DFT results

Within rev-vdW-DF2, PdTi₃Ge₂Si₂ (Pm, monoclinic) is found to have a theoretical band gap of 0.0 eV.
Within WC, a 2D slab of ReMoSe₄ is found to have a theoretical band gap of 0.0 eV.
PtCo2NiSi8 (C2/m) was studied in PBEsol, where its theoretical band gap equals 0.0 eV.
WC-type WN (uniaxial [1-100] strain of +0.8%) was studied in AM05, where its theoretical band gap equals 0.0 eV.
Ru₂Co (P-3m1, trigonal) was studied in PBEsol, where its theoretical band gap equals 0.0 eV.
Within RPBE, GeZrO₃ (Pm-3m, cubic) (pressurized to 6 GPa) is found to have a theoretical band gap of 1.5 eV.
Within PBE, a 2D slab of MoSSe is found to have a theoretical band gap of 1.7 eV.
Within PBE, AlGa₂BN₄ (Pm, monoclinic) is found to have a theoretical band gap of 2.8 eV.
Within PBEsol, ordered Hf₀.₂₅Zr₀.₇₅O₂ (C2/m, monoclinic) (pressurized to 16 GPa) is found to have a theoretical band gap of 3.5 eV.
Sn2BiTaO6 (Pmm2) was studied in revTPSS, where its theoretical band gap equals 1.6 eV.
Within TASK, Sn₂Ge₅Si₅ (P3m1, trigonal) (uniaxial [11-20] strain of +1%) (remark: doubtful: so small a gap may close between the k-points) is found to have a theoretical band gap of 0.1 eV.
ordered W₀.₂₅Mo₀.₇₅Te₂ (Pmm2, orthorhombic) was studied in HSE06@PBE, where its theoretical band gap equals 1.1 eV.